## ScLuTe (space group P4/nmm)
HSE06 results
DOS within ~0.2 eV of EF: 0.686 states/eV per atom

## LuNaP2O6 (space group R3)
GAM results
hole effective mass (harmonic mean over directions): 3.716 m_0

## YCa3 (space group Pm-3m)
SCAN results
DOS within ~0.2 eV of EF: 1.404 states/eV per atom
average electron speed at the Fermi level: 2.895 10⁵ m/s

## AuCuBa4O4Cl2 (space group C2/m)
HISS results
average volume per atom: 25.3 Å^3/atom